According to PBEsol, Pt4TiSi3 in No. 6 has a mean distance between the titanium site and the 8 closest atoms of 2.708 Å.
According to PBEsol, W3Ti2 in No. 12 has a mean distance between the titanium site and the 8 closest atoms of 2.734 Å.